- corundum (aluminium oxide), C in an interstitial position, charge +1, spin 1/2, about C1 symmetry, nucleus: Al with 6 O at 1.82 to 2.11 Å, 2.77 Å from the atom with the most spin: hybrid DFT (HSE06) (remark: this charge is never the stable one; the isotropic part lacks core polarization) isotropic ²⁷Al hyperfine coupling a 28.8 MHz, axial ²⁷Al hyperfine coupling b (A∥ = a + 2b) 1.85 MHz